1. the reaction MoBr4* → MoBr3* + Br* on Si-terminated Mo3Si(110) precovered with 7.4 Cl per nm², 1.35 nm² cell: RPBE//rev-vdW-DF2 (remark: the layer rearranges into a higher form than its reference, and a lower one may exist; it binds differently on the clean surface) coverage-induced shift of the transition-state energy from its clean-surface value, both relative to the gas phase 2.27 eV
2. SnSSe (Se-Sn-S from the bottom) on PtSe2 bilayer as its top layer slides from the AbC AcB into the AbC BaC stacking, registry given bottom first, anions in caps, strained to a shared lattice constant a: rev-vdW-DF2 (remark: not checked against measurements; sensitive to the choice of valence shells) interlayer binding energy per area in AbC BaC stacking 18.96 meV/Å^2, sliding energy barrier from AbC BaC stacking 18.44 meV per unit cell, sliding barrier normalized by interface area, out of AbC BaC stacking 1.527 meV/Å^2, sliding energy barrier from AbC AcB stacking 15.63 meV per unit cell, peak interlayer shear stress out of AbC BaC stacking 319 MPa
3. wet-etch step in which OH⁻, with N(CH3)4⁺ present, breaks the Si-Si bond of SiF2-Si on an edge of a ten-atom silicon cluster terminated by H (cluster model of the (100) Si face), in aqueous solution, 3 extra explicit H2O, [preassociated etchant] = 1 M, associative mechanism: LC-ωPBE-D3(BJ)/SMD//B3LYP-D4 (remark: this method missed its lab check; rough, as its top isn't a saddle) maximum Gibbs energy rise from the reactants or any minimum to a later transition state at 25 °C 37.3 kJ mol⁻¹, log10 of the Eyring rate constant per bond (s⁻¹) at 25 °C and 1 M preassociated etchant 6.3
4. bilayer of GaSe-type GaInS2 (S-Ga-In-S from the bottom) on SnSe2 in AbC BccB stacking, registry given bottom first, anions in caps, strained to a shared lattice constant a: HSE06-D3(BJ) on r2SCAN+rVV10 geometries (remark: not checked against measurements; sensitive to the layer spacing, which this method didn't relax) energy relative to AbC AbbA stacking 6.80 meV per unit cell